LiAg7 in Fm-3m, +4.5% shear strain between [001] and [110] by SCAN -> strain energy per atom 5.312 meV atom⁻¹, shear component of the stress tensor 2.174 GPa
monoclinic Ge$_{5}$SiN$_{8}$ in Pm, +0.75% strain applied along the [010] axis by PBE -> strain energy per atom 0.758 meV atom⁻¹, uniaxial tensile stress (negative in compression) 2.752 GPa
trigonal Hg$_{2}$SSe in P3m1, -1% strain applied along the [0001] axis by PET-OMat-S (machine-learned potential) -> strain energy per atom 0.531 meV atom⁻¹, uniaxial tensile stress (negative in compression) -0.582 GPa
orthorhombic GdNi in Cmcm, -1.2% strain applied along the [001] axis by MACE-MPA-0 (machine-learned potential) -> strain energy per atom 0.329 meV atom⁻¹, uniaxial tensile stress (negative in compression) -0.417 GPa
orthorhombic Cu$_{6}$SnSb in Pmm2, +1.5% strain applied along the [001] axis by PBE (remark: doubtful) -> strain energy per atom 0.714 meV atom⁻¹
ZnTe, (001) biaxial strain, ε = +2.25% by PBE+D3 -> strain energy per atom 4.948 meV atom⁻¹, mean in-plane stress σ$_{∥}$ (positive = tensile) 1.171 GPa
Zn3SSe2 in Cmc21, -1.5% biaxial strain in the (100) plane by MACE-MPA-0 (machine-learned potential) -> strain energy per atom 3.490 meV atom⁻¹, mean in-plane stress σ$_{∥}$ (positive = tensile) -1.649 GPa
rhombohedral Al$_{7}$As$_{4}$Sb$_{3}$ in R3m, (0001) biaxial strain, ε = -4.5% by PBE -> strain energy per atom 46.35 meV atom⁻¹, mean in-plane stress σ$_{∥}$ (positive = tensile) -6.642 GPa
cubic Pt$_{3}$Al$_{7}$ in Im$\bar{3}$m, (110) biaxial strain, ε = -2% by LDA (remark: doubtful) -> strain energy per atom 8.089 meV atom⁻¹
rhombohedral In$_{2}$AlGaO$_{6}$ in R3, +2.4% (0001) biaxial strain, out-of-plane dimension fixed by PBE (remark: doubtful) -> strain energy per atom 17.00 meV atom⁻¹
rhombohedral Cd$_{2}$SeTe in R3m, (0001) biaxial strain, ε = +2.4% by bond-order (force field) -> strain energy per atom 9.091 meV atom⁻¹, mean in-plane stress σ$_{∥}$ (positive = tensile) 1.904 GPa
monoclinic MgCd$_{2}$Zn$_{2}$O$_{5}$ in C2/m, [100] axis strained by -2.25%, remaining dimensions unchanged by MACE-MPA-0 (machine-learned potential) -> strain energy per atom 4.171 meV atom⁻¹, uniaxial tensile stress (negative in compression) -5.329 GPa